First-principles data

[PBE] (11-20)-oriented TaNbCN surface in R3m, #160, film 6.3 angstroms in thickness: work function = 3.91 eV
[LDA] (11-20)-oriented NiAl6 surface in R-3m, #166, film 5.6 angstroms in thickness: density of states within about 0.2 eV of the Fermi level = 0.399 states/eV per atom